(110) tetragonal Mg$_3$Au$_4$Zn surface (P4/mmm), 11.5 Å film | HSE06 hybrid DFT | calculated band gap: 0.00 eV
(110) tetragonal MgScNi surface (P4/mmm), 4.5 Å film | TASK | density of states within about 0.2 eV of the Fermi level: 0.674 states/eV per atom
TiTaMoAl (P4mm), (110) surface, 9.2 Å film | r2SCAN meta-GGA | surface energy: 2.33 J/m2
Cu4Zn8Sn (C2/m), Hg substituting for Zn (14-fold site), 1 in 16 | DFT-LDA | density of states within about 0.4 eV of the Fermi level: 0.287 states/eV per atom
monoclinic Cs$_4$Bi$_2$O$_5$ (Cm) | r2SCAN meta-GGA | volume: 28.3 Å³/atom
tetragonal TaMo$_4$ (I4/mmm), molybdenum-site tungsten (W$_{Mo}$) (8-fold site), 1 in 20 | HSE06 hybrid DFT | density of states within about 0.4 eV of the Fermi level: 0.340 states/eV per atom
orthorhombic Sr$_2$IrPt$_3$Ga$_4$ (C222) | r2SCAN meta-GGA | lattice constant a: 6.104 Å | lattice constant b: 6.110 Å | lattice constant c: 10.42 Å
(100) tetragonal BaZnAl$_3$ surface (I-4m2), 6.7 Å film | r2SCAN meta-GGA | mean distance to the nearest neighbour: 2.818 Å | distance between the film's outermost nuclei: 4.849 Å | shortest distance between two atoms: 2.622 Å
Mg2LaPd (Cmcm), Cd substituting for Mg, 1 in 12 | optB88-vdW (remark: doubtful: it includes the strain energy of another functional's geometry) | substitution energy: -0.18 eV
(11-20) rhombohedral InTeS$_2$ surface (R-3m), 13.2 Å film | HSE06 hybrid DFT | work function: 4.87 eV
hexagonal WAl$_5$ (P6$_3$22), tungsten-site ruthenium (Ru$_{W}$), 1 in 6 | r2SCAN meta-GGA | lattice constant a: 4.862 Å | lattice constant c: 8.804 Å | mean distance from the doped site to its 12 nearest neighbours: 2.762 Å | change in volume per atom: -0.611 %
FeIr2Ni8 (C2/m) | DFT (PBEsol) | longitudinal speed of sound in a polycrystal: 5.643 km/s | transverse speed of sound in a polycrystal: 3.001 km/s | elastic Debye temperature: 446.0 K
monoclinic SnGe$_3$Si (Cm) | r2SCAN meta-GGA | calculated widest gap near the Fermi level: 0.331 eV | calculated gap between filled and empty levels: 0.331 eV
(010) orthorhombic Mg$_2$RhNiSb$_2$ surface (Ibam), 12.4 Å film | r2SCAN meta-GGA | calculated band gap: 0.00 eV
Hf$_2$TiIrO$_8$, (010)-oriented slab, about 10 Å thick ({110} on the underlying tetragonal axes) | DFT (PBEsol) | net magnetic moment: 0.08 μB/atom
tetragonal MgAg$_2$SnSe$_4$ (I-42m), selenium-site arsenic (As$_{Se}$), 5% As | HSE06 hybrid DFT | net spin moment of the cell: 1 μB | largest spin moment on one atom: 0.287 μB